| formula | symmetry | functional | remark | excess enthalpy over a mechanical mixture of Pm-3m SrTiO3 and Pm-3m EuTiO3 [meV atom⁻¹] |
|---|---|---|---|---|
| Ti2EuSrO6 | Fm-3m, no. 225 | PBEsol | doubtful: the cell and its end members may not have kept one structure | -3.105 |